Simulation summary

According to PBEsol, Nd2Fe2O3Se2 (I4/mmm, No. 139) has a net magnetic moment μ of 1.4 μB/atom. According to PBEsol, Fe2Al3 (I4/mmm, No. 139) has a net magnetic moment μ of 0.0 μB/atom. At the r²SCAN+D3(BJ)-ATM level, double perovskite Ca2ScOsO6 (remark: not the ground state) shows a net magnetic moment μ of 0.3 μB/atom. According to PBEsol, the (100) surface of VRh2Ga (I4/mmm) (5.9 Å film) has a net magnetic moment μ of 0.2 μB/atom. At the HSEsol level, the (11-20) surface of CoAuIn (P3m1) (8.9 Å film) shows a net magnetic moment μ of 0.6 μB/atom. At the HSE06 level, a (100) film of Nb4SiBi2 (thickness: approx. 10 Å, indexing: ordered cell, substitution: V for outermost Nb) shows a net magnetic moment μ of 0.3 μB/atom. According to HSE06, the CaMnAsH (100) surface (P4/nmm, No. 129) (film thickness 7.6 Å) has a net magnetic moment μ of 1.0 μB/atom. At the PBEsol level, a (10-10)-oriented surface of Fe (iron) (P6/mmm, No. 191) (film thickness 4.5 Å) shows a net magnetic moment μ of 2.6 μB/atom. At the HSE06 level, the NaNpCO5 (100) surface (Pmn21, No. 31) (film thickness 9.7 Å) shows a net magnetic moment μ of 0.2 μB/atom. At the r2SCAN level, the (110) surface of UCo (I213) (4.4 Å film) (remark: doubtful) shows a net magnetic moment μ of 0.9 μB/atom. According to rVV10, a sheet of Ta2CrS5Se (Cm, No. 8) (layer number N = 1) has a net magnetic moment μ of 0.2 μB/atom. At the PBEsol level, ZrW2Cr3N6 (P312) shows a net magnetic moment μ of 0.1 μB/atom. At the vdW-DF2 level, RuPd8 (I4/mmm, No. 139) shows a net magnetic moment μ of 0.5 μB/atom. At the HSE06 level, the CoCu2 (110) surface (P2/m, No. 10) (film thickness 8.5 Å) (remark: doubtful: the cells may be in different spin or electronic states, so their differences needn't come from the stated change) shows a net magnetic moment μ of 0.7 μB/atom. At the HLE17 level, a sheet of CrSCl (chromium sulfide chloride) (Pmmn, No. 59) (2-layer slab) shows a net magnetic moment μ of 1.0 μB/atom. At the r²SCAN+rVV10 level, the (11-20) surface of CsCoF3 (P63/mmc) (6.2 Å film) shows a net magnetic moment μ of 0.6 μB/atom. According to BEEF-vdW, a sheet of HgIrCl6 (C2, No. 5) (2-layer slab) has a net magnetic moment μ of 0.1 μB/atom. When Mn3SnN (perovskite, Pm-3m) is measured, the saturation moment per atom is 0.396 μB (ferromagnetic, per Mn atom). According to BEEF-vdW, Mn3SnN (Cmcm) has a net magnetic moment μ of 1.3 μB/atom. According to HSE06, the Ca5MnP4 (010) surface (Cm, No. 8) (film thickness 6.1 Å) (remark: not the ground state) has a net magnetic moment μ of 0.4 μB/atom. At the HSE06 level, a (110)-oriented surface of Co2Si (dicobalt silicide) (Pnma, No. 62) (film thickness 4.4 Å) shows a net magnetic moment μ of 1.1 μB/atom. At the PBEsol level, Co3NiCu2 (P-6m2, No. 187) shows a net magnetic moment μ of 0.8 μB/atom. At the PBEsol+SOC level, the RhCo3 (0001) surface (P63/mmc, No. 194) (film thickness 4.1 Å) shows a net magnetic moment μ of 1.6 μB/atom. According to HSE06, KUF6 (R-3, No. 148) has a net magnetic moment μ of 0.1 μB/atom. At the HSE06 level, Co2Au10In3Sn (Cm, No. 8) shows a net magnetic moment μ of 0.2 μB/atom.